Calculated properties

C15 Fe2Lu (Fd-3m)
functional: phonons alone in PBEsol, with the spins held in order, at 300 K
phonon-limited electrical resistivity at 300 K: 21.35 μΩ·cm
phonon-limited electron MFP at 300 K: 5.7 nm

LiCoAs (P4/nmm)
functional: r2SCAN meta-GGA
ρ: 5.44 g/cm³
decomposition energy (negative if stable): -9 meV per atom
total density of states (TDOS) at E_F: 0.54 per eV per atom

SbAsBr6 (R3)
functional: r2SCAN+D3, averaged at 300 K
avg. m_h*: 0.80 m0

sodium beryllium phosphide (NaBe4P3) (P4/mmm), temperature: 300
functional: PET-MAD, anharmonic (SCPH), on a structure that the potential relaxed and DFT didn't
static frequency of the softest supercell mode at 300 K from SCPH with an MLIP: 1 cm⁻¹
SCPH static frequency of the lowest cell-doubling phonon at 300 K with an MLIP: 1 cm⁻¹
static ω(Γ) of the lowest optical mode, if IR-active, at T = 300 K (SCPH, MLIP): 80 cm⁻¹
anharmonicity measure σ^A at 300 K (SCPH, MLIP): 0.28
F_vib(300 K, SCPH, MLIP): 33.4 meV per atom

gallium vanadate (I41md)
functional: r2SCAN meta-GGA
formation energy: -2.23 eV per atom

nickel thallium selenide (Ni3Tl2Se2) (R-3m)
functional: r2SCAN meta-GGA
remark: the magnetic order is undecided
highest magnetic moment on any atom: 0.45 Bohr magnetons
volume magnetization μ_0M: 0.00 T
unsigned degree of spin polarisation at E_F: 0.0 %
ferromagnetic stabilization energy relative to the lowest competing magnetic order: -2 meV per magnetic atom

BaSbSe2I (P212121)
functional: r2SCAN+rVV10
dn_avg/dP: 141.64 10⁻³ per GPa
stress-optical constant C_max: 188.6 per TPa
maximum acousto-optic figure of merit M_2 for longitudinal waves: 1485.38 10⁻¹⁵ s³/kg
highest value of the Brillouin figure n⁷p²/(ρv): 7061.3 10⁻⁹ m² s/kg

AlYSeO6 (P312)
functional: HSE06 hybrid DFT
calculated lowest direct bandgap: 5.27 eV